| Compound | Space group | System | Method | Remark | Result |
|---|---|---|---|---|---|
| (111)-oriented bcc Fe surface | No. 229 | thickness t = 7.2 Å | DFT (LDA) | - | DOS near EF (about ±0.2 eV) 1.389 states/eV per atom; spin polarisation in the vicinity of the Fermi level 15.20 %; maximum spin magnetic moment on a single atom 2.589 μB |
| AuCoAs2 | P-3m1 | - | DFT (LDA) | - | DOS near EF (about ±0.2 eV) 0.716 states/eV per atom; average vF 4.027 10⁵ m/s |
| ordered Mg₀.₄Zn₀.₆O | No. 44 | - | DFT-r2SCAN | doubtful: it includes the strain energy of another functional's geometry | formation energy -2.11 eV per atom |
| (100)-oriented ZrTiN surface | No. 31 | thickness t = 4.7 Å | DFT-PBEsol | - | work function Φ 3.43 eV |
| (11-20)-oriented hexagonal diamond Si surface | No. 194 | hydrogen-terminated film, 9.5 Å thick | DFT-PBE | - | E_vac − E_VBM 4.76 eV |
| rutile-type NiF₂ | - | neutral interstitial hydrogen, 24-atom simulation cell | vdW-DF-cx | doubtful | cell spin magnetic moment 0.424 μB; maximum spin magnetic moment on a single atom 1.566 μB |
| wurtzite Si₀.₅Ge₀.₅ | No. 186 | - | DFT-PBE | - | atomic volume 22.1 A^3/atom |
| (11-20)-oriented LiNbO3-type MgSiO₃ surface | - | thickness t = 9.7 Å | rigid-ion Morse (force field) | - | surface formation energy 1.68 J/m2 |